First-principles data

Fe3Ga3HfIrRh2Ti2 (Cm) by DFT (r2SCAN) → density 10.74 g/cm³, mean distance to the nearest neighbour 2.568 Å, lattice constant a 14.07 Å, lattice constant b 4.242 Å, lattice constant c 6.006 Å, β of the conventional cell 115.2 °
Ga6S2SeY6 (C2/m) by DFT (r2SCAN) → density 5.634 g/cm³, mean distance to the nearest neighbour 2.686 Å, lattice constant a 7.070 Å, lattice constant b 12.24 Å, lattice constant c 7.824 Å, β of the conventional cell 107.6 °
AsIn5Sb2SnTe (P1) by DFT (r2SCAN) → density 5.510 g/cm³, mean distance to the nearest neighbour 2.750 Å, lattice constant a 6.503 Å, lattice constant b 7.952 Å, lattice constant c 7.954 Å, mean distance from Sb to its 4 nearest neighbours 2.842 Å
Ge6Se5S (Imm2) by r2SCAN+rVV10 → density 5.085 g/cm³, mean distance to the nearest neighbour 2.499 Å, lattice constant a 7.468 Å, lattice constant b 9.116 Å, lattice constant c 8.277 Å, mean distance from S to its 3 nearest neighbours 2.500 Å
Al3C2NTi9 (P-3m1) by DFT (r2SCAN) → density 4.251 g/cm³, mean distance to the nearest neighbour 2.244 Å, lattice constant a 5.871 Å, lattice constant c 7.192 Å, mean distance from N to its 6 nearest neighbours 2.065 Å, mean distance from C to its 6 nearest neighbours 2.082 Å
Ga3InO2Y8 (Pm) by DFT (r2SCAN) → density 5.073 g/cm³, mean distance to the nearest neighbour 2.431 Å, lattice constant a 6.440 Å, lattice constant b 6.790 Å, lattice constant c 8.446 Å, β of the conventional cell 108.9 °
AlLaPb2 (P-3m1) by DFT (PBEsol) → density 8.239 g/cm³, mean distance to the nearest neighbour 2.998 Å, lattice constant a 4.972 Å, lattice constant c 10.92 Å, mean distance from Pb to its 3 nearest neighbours 2.918 Å
Pb2Ge5Se5Te2 (Imm2) by DFT (r2SCAN) → density 6.295 g/cm³, mean distance to the nearest neighbour 2.734 Å, lattice constant a 4.056 Å, lattice constant b 5.930 Å, lattice constant c 31.32 Å, mean distance from Pb to its 4 nearest neighbours 2.947 Å
PtRh3Al4 (Im-3m) by DFT (r2SCAN) → density 9.398 g/cm³, mean distance to the nearest neighbour 2.599 Å, lattice constant a 6.002 Å, mean distance from Rh to its 8 nearest neighbours 2.599 Å, mean distance from Pt to its 8 nearest neighbours 2.599 Å
CmCdO2 (P4/mmm) by DFT (PBEsol) → density 11.06 g/cm³, mean distance to the nearest neighbour 2.432 Å, mean distance from Cm to its 6 nearest neighbours 2.449 Å, mean distance from Cd to its 6 nearest neighbours 2.449 Å
PuOI (P4/nmm) by DFT (PBEsol) → density 8.965 g/cm³, mean distance to the nearest neighbour 2.635 Å, mean distance from I to its 18 nearest neighbours 3.875 Å; vs expt.: density 8.46 g/cm³ (tetragonal, PbFCl type)
KRbAsOF5 (Imm2) by hybrid DFT (HSE06) → density 3.330 g/cm³, mean distance to the nearest neighbour 2.027 Å, lattice constant a 5.786 Å, lattice constant b 5.897 Å, lattice constant c 9.076 Å, mean distance from Rb to its 12 nearest neighbours 3.044 Å
AgAl3AsPTe2 (I2_12_12_1) by hybrid DFT (HSE06) → density 4.406 g/cm³, mean distance to the nearest neighbour 2.515 Å, lattice constant a 5.788 Å, lattice constant b 5.790 Å, lattice constant c 24.74 Å, mean distance from As to its 4 nearest neighbours 2.485 Å
Pb2HfZr5O14 (Pm) by DFT (r2SCAN) → density 6.503 g/cm³, mean distance to the nearest neighbour 2.047 Å, lattice constant a 7.051 Å, lattice constant b 4.000 Å, lattice constant c 11.63 Å, β of the conventional cell 97.74 °
Pb2Ca2SbBiS (I4mm) by hybrid DFT (HSE06) → density 6.290 g/cm³, mean distance to the nearest neighbour 2.854 Å, lattice constant a 5.098 Å, lattice constant c 17.42 Å, mean distance from Pb to its nearest neighbour 2.954 Å
Co12TaW2 (I4/m) by DFT (PBEsol) → density 12.36 g/cm³, mean distance to the nearest neighbour 2.439 Å, lattice constant a 5.655 Å, lattice constant c 10.55 Å, mean distance from Ta to its 12 nearest neighbours 2.557 Å, mean distance from W to its 12 nearest neighbours 2.523 Å
C4CrV5 (Cm) by DFT (r2SCAN) → density 6.139 g/cm³, mean distance to the nearest neighbour 1.993 Å, lattice constant a 9.330 Å, lattice constant b 2.908 Å, lattice constant c 7.076 Å, β of the conventional cell 90.94 °
BeCdGe2As4 (I-4) by DFT (r2SCAN) → density 5.230 g/cm³, mean distance to the nearest neighbour 2.375 Å, lattice constant a 5.664 Å, lattice constant c 11.21 Å, mean distance from Cd to its 4 nearest neighbours 2.590 Å, mean distance from Be to its 4 nearest neighbours 2.301 Å
CaCoO2 (Cmmm) by DFT (r2SCAN) → density 4.449 g/cm³, mean distance to the nearest neighbour 2.076 Å, lattice constant a 6.690 Å, lattice constant b 9.178 Å, lattice constant c 3.186 Å, mean distance from Co to its 2 nearest neighbours 1.994 Å
Se8Ti3Zr (P-3m1) by r2SCAN+D3(BJ) → density 5.279 g/cm³, mean distance to the nearest neighbour 2.570 Å, lattice constant a 7.210 Å, lattice constant c 6.055 Å, mean distance from Ti to its 6 nearest neighbours 2.562 Å, mean distance from Zr to its 6 nearest neighbours 2.653 Å
AlCa4Cu6InSn8 (I-42m) by DFT (r2SCAN) → density 6.149 g/cm³, mean distance to the nearest neighbour 2.762 Å, lattice constant a 6.162 Å, lattice constant c 23.23 Å, mean distance from Al to its 8 nearest neighbours 2.889 Å, mean distance from In to its 8 nearest neighbours 2.956 Å
Al2Ga2PAs2Sb (P1) by hybrid DFT (HSE06) → density 4.357 g/cm³, mean distance to the nearest neighbour 2.442 Å, lattice constant a 5.741 Å, lattice constant b 5.741 Å, lattice constant c 7.024 Å, mean distance from Ga to its 4 nearest neighbours 2.489 Å
C4Ga3Hf8In (Imm2) by DFT (r2SCAN) → density 11.31 g/cm³, mean distance to the nearest neighbour 2.438 Å, lattice constant a 3.284 Å, lattice constant b 28.32 Å, lattice constant c 5.682 Å, mean distance from Ga to its 12 nearest neighbours 3.123 Å
Br10Hf3I2Ti (Cm) by r2SCAN+D3(BJ) → density 5.306 g/cm³, mean distance to the nearest neighbour 2.672 Å, lattice constant a 14.37 Å, lattice constant b 11.65 Å, lattice constant c 6.999 Å, β of the conventional cell 119.1 °
Pu4As3P (Pm-3m) by DFT (PBEsol) → density 10.94 g/cm³, mean distance to the nearest neighbour 2.859 Å, lattice constant a 5.719 Å, mean distance from As to its 6 nearest neighbours 2.859 Å, mean distance from P to its 6 nearest neighbours 2.859 Å
Ag12GeO16S2Si (I-4m2) by DFT (r2SCAN) → density 6.483 g/cm³, mean distance to the nearest neighbour 1.844 Å, lattice constant a 6.953 Å, lattice constant c 18.18 Å, mean distance from Si to its 4 nearest neighbours 1.645 Å, mean distance from Ge to its 4 nearest neighbours 1.767 Å
O8PdPt2Zn2 (C2) by DFT (r2SCAN) → density 8.364 g/cm³, mean distance to the nearest neighbour 1.995 Å, lattice constant a 9.632 Å, lattice constant b 5.982 Å, lattice constant c 5.305 Å, β of the conventional cell 101.1 °
Pd5Ta (P2/m) by DFT (r2SCAN) → density 12.96 g/cm³, mean distance to the nearest neighbour 2.725 Å, mean distance from Ta to its 12 nearest neighbours 2.755 Å
Co4Ni4Ti (I4/mmm) by DFT (PBEsol) → density 8.899 g/cm³, mean distance to the nearest neighbour 2.425 Å, lattice constant a 7.448 Å, lattice constant c 3.487 Å, mean distance from Ni to its 12 nearest neighbours 2.469 Å, mean distance from Co to its 12 nearest neighbours 2.478 Å
ScUCo3Ge (P63mc) by DFT (PBEsol) → density 10.69 g/cm³, mean distance to the nearest neighbour 2.498 Å, lattice constant a 5.046 Å, lattice constant c 7.502 Å, mean distance from U to its 16 nearest neighbours 2.901 Å, mean distance from Sc to its 16 nearest neighbours 2.900 Å
Fe4Pd5 (I4/mmm) by DFT (r2SCAN) → density 10.02 g/cm³, mean distance from Pd to its 12 nearest neighbours 2.713 Å
Ca3F8Mg (Pm-3m) by hybrid DFT (HSE06) → density 3.218 g/cm³, mean distance to the nearest neighbour 2.260 Å, lattice constant a 5.349 Å, mean distance from Ca to its 8 nearest neighbours 2.346 Å, mean distance from Mg to its 8 nearest neighbours 2.231 Å